First-principles data

According to DFT (PBEsol), ML GeS (structure type: SnS) (at +4% biaxial strain, in a form with the polar displacement turned along the zigzag axis, on the polar form's lattice) (remark: not checked against measurements) has an energy relative to the polar phase of 155.21 meV per 4-atom cell. According to r2SCAN+rVV10, an SnS-type monolayer of SnS (at -2% strain along the zigzag axis with the other axis held, in a form with the cell's two metals shifted opposite ways, on the polar form's lattice) (remark: not checked against measurements) has an energy relative to the polar phase of 71.48 meV per 4-atom cell. At the r2SCAN+rVV10 level, ML SnTe (structure type: SnS) (at +4% biaxial strain, in a form with the cell's two metals shifted opposite ways, on the polar form's lattice) (remark: not checked against measurements) shows an energy relative to the polar phase of 72.99 meV per 4-atom cell. At the r2SCAN+rVV10 level, ML SnSe (structure type: SnS) (at -2% strain along the armchair axis with the other axis held, in a form with the polar displacement turned along the zigzag axis, on the polar form's lattice) (remark: not checked against measurements) shows an energy relative to the polar phase of 37.33 meV per 4-atom cell. According to r2SCAN+rVV10, ML GeSe (structure type: SnS) (at +2% biaxial strain, in a form with the polar displacement turned along the zigzag axis, on the polar form's lattice) (remark: not checked against measurements) has an energy relative to the polar phase of 605.82 meV per 4-atom cell.